DFT results

HF–H$_{3}$PO$_{4}$ mixed-etchant cleavage of the Si-O bond of Si(OH)$_{3}$-OH in aqueous solution, 3 further explicit waters, etchant at 1 mol/L, its parts already together, associative path / LC-ωPBE-D3(BJ)/SMD//B3LYP-D4 (remark: this method missed its lab check) / Gibbs energy of the second intermediate relative to the separated reactants (adduct, 25 °C): 17.9 kJ/mol / Gibbs energy of the third intermediate relative to the separated reactants (adduct, 25 °C): 22.9 kJ/mol
Si–N bond cleavage by aqueous HF$_{2}$⁻ in the silicon nitride cluster model Si(NHSiH$_{3}$)$_{2}$(OH)-NHSiH$_{3}$, 3 further explicit waters, etchant at 1 mol/L, associative path / r2SCAN-D4/SMD//B3LYP-D4 (remark: this method missed its lab check) / Gibbs energy of the second intermediate relative to the separated reactants (adduct, 25 °C): -5.5 kJ/mol / Gibbs energy of the third intermediate relative to the separated reactants (adduct, 25 °C): -8.2 kJ/mol